Simulation summary

| crystal | space group | system | theory | mean linear thermal expansion from 300 K to 1600 K in dynamics under a universal potential [10⁻⁶/K] |
|---|---|---|---|---|
| rhombohedral Hf$_4$N$_3$ | No. 166 | temperature: 1600 | PET-MAD, by classical dynamics | 9.0 |
| rhombohedral Sc$_5$Ti$_3$N$_8$ | No. 166 | temperature: 1600 | PET-MAD, by classical dynamics | 10.2 |
| ScTiB4 | P6/mmm | temperature: 1600 | PET-MAD, by classical dynamics | 10.3 |
| L21 Ni$_2$NbGa | - | temperature: 1600 | PET-MAD, by classical dynamics | 12.5 |